Computed values

## Co5Si (P4/mmm)
DFT (PBEsol) results
density of states within about 0.2 eV of the Fermi level: 1.004 states/eV per atom
spin polarisation near the Fermi level: -61.84 %
largest spin moment on one atom: 1.744 μB

## TiRh5 (Cmmm)
WC results
density of states within about 0.2 eV of the Fermi level: 1.093 states/eV per atom

## 1T-PdSe2(11-20) slab, 9.4 Å thick film
rMGGAC results
density of states within about 0.2 eV of the Fermi level: 0.207 states/eV per atom

## Zr2Ir6B(111) slab (Fm-3m), 13.9 Å thick film
DFT (PBEsol) results
density of states within about 0.2 eV of the Fermi level: 0.461 states/eV per atom

## MgAgAs-type ErPtSb
PBEsol+SOC results
density of states within about 0.2 eV of the Fermi level: 2.421 states/eV per atom
largest spin moment on one atom: 2.495 μB
largest orbital moment on one atom, in size: 3.295 μB

## Ti2ZnSn(100) slab (I4/mmm), 4.0 Å thick film
DFT (PBEsol) results
density of states within about 0.2 eV of the Fermi level: 2.119 states/eV per atom

## Mg5Y(101) slab (P4/mmm), 10.0 Å thick film
TM results
density of states within about 0.2 eV of the Fermi level: 0.810 states/eV per atom

## Pt7Au2(10-10) slab (P-31m), 8.4 Å thick film
TM results
density of states within about 0.2 eV of the Fermi level: 1.517 states/eV per atom